Formula & Theory & Work function φ [eV] & experiment \\
\hline
(211)-oriented wolfram surface & PBE & 4.33 & work function 4.5 eV ((211) face, photoelectric) \\